HSE06@PBE run on InGaAl2P4 (Cm), -4.5% biaxial strain in the (001) plane finished: calculated lowest direct bandgap = 2.161 eV
HSE06@PBE run on GeSi7 (P-43m) finished: calculated lowest direct bandgap = 0.968 eV
GGA-PBE run on Ca2ZrTiO6 (Amm2) finished: calculated lowest direct bandgap = 3.337 eV
HSE06@PBE run on In3GaSe4 (P3m1), (0001) biaxial strain, ε = +1% finished: calculated lowest direct bandgap = 0.774 eV